Calculated properties

LDA predicts that WTiN [P3m1, No. 156] has a density of states N(E) averaged over approximately E_F ± 0.2 eV of 0.395 states/eV per atom and an average Fermi velocity of 5.487 10⁵ m/s.
PBEsol predicts that Ti2TaC3 [P-3m1, No. 164] has a density of states N(E) averaged over approximately E_F ± 0.2 eV of 0.256 states/eV per atom, a directionally averaged bare plasma frequency of 5.232 eV, an unscreened plasma energy in the basal plane of 5.141 eV, a c-axis unscreened plasma energy of 5.412 eV, a bulk resistivity × MFP, directional mean of 12.08 10⁻¹⁶ Ω m² and a (ρλ)_ab of 12.54 10⁻¹⁶ Ω m².
PBE gives MoNb [Cmme, No. 67] a density of states N(E) averaged over approximately E_F ± 0.2 eV of 0.656 states/eV per atom and an average Fermi velocity of 6.121 10⁵ m/s.
r²SCAN predicts that HfTi2CN2 [I4/mmm, No. 139] has a density of states N(E) averaged over approximately E_F ± 0.2 eV of 0.363 states/eV per atom, a G_VRH of 198.0 GPa, a VRH Young's modulus of 477.1 GPa, a C11 of 501.3 GPa, a C12 of 153.7 GPa and a C13 of 125.6 GPa.